Calculated properties

| Formula | Space group | Case | Method | Energy of formation [eV per atom] | experiment |
|---|---|---|---|---|---|
| RhGeAs | P21/c | - | r2SCAN | -0.43 | - |
| Al2As2O7 | Cm | spin polarisation off | r2SCAN | -2.03 | - |
| TiP-type HfAs | - | - | r2SCAN | -1.15 | - |
| AlKSbH | P3m1 | - | r²SCAN+rVV10 | -0.47 | - |
| Cu3Sr2LiSe4 | Pmc21 | - | r²SCAN+rVV10 | -1.21 | - |
| Au2Nb3 | I4/mmm | - | r²SCAN+rVV10 | -0.20 | - |
| K3OBr | Pm-3m | - | r2SCAN | -1.50 | - |
| AuIrLa2 | Fm-3m | spin polarisation off | r²SCAN+rVV10 | -0.73 | - |
| gamma-Ge3N4 | Fd-3m | - | r²SCAN+rVV10 | -0.15 | Ge3N4 (phase not stated): formation enthalpy -61.9 kJ/mol (298 K) |
| Ni2CsSb2 | I4/mmm | - | r2SCAN | -0.28 | - |
| NbYN2Cl2 | I4mm | - | r²SCAN+D4 | -1.84 | - |
| Rh6B6H | P-62m | spin polarisation off | r2SCAN | -0.24 | - |
| RbHS | Pnma | - | r2SCAN | -0.90 | RbHS (R-3m): formation enthalpy -62.4 kcal/mol (298 K) |
| AcAuAl | Pnma | - | r2SCAN | -0.71 | - |
| Li3VO4 | Pmn21 | - | r2SCAN | -2.56 | - |
| TbAsS | Pnma | - | r2SCAN | -1.82 | - |
| LaGeSbO6 | P312 | - | r²SCAN+rVV10 | -2.42 | - |
| ZnNa6S4 | P63mc | - | r2SCAN | -1.25 | - |
| BeDySi | P63/mmc | - | r2SCAN | -0.71 | - |
| BiRa3BO3 | P63/mmc | - | r²SCAN+rVV10 | -2.41 | - |
| C14 CeOs2 | P63/mmc | - | PBE | -0.22 | - |
| NaCl-type ZnS | - | - | r2SCAN | -0.67 | ZnS (zinc blende, F-43m): formation enthalpy -203 kJ/mol (298 K) |
| TaReO6 | R-3 | - | r²SCAN+rVV10 | -2.27 | - |
| TcLi5O6 | C2/m | - | r²SCAN+rVV10 | -2.02 | - |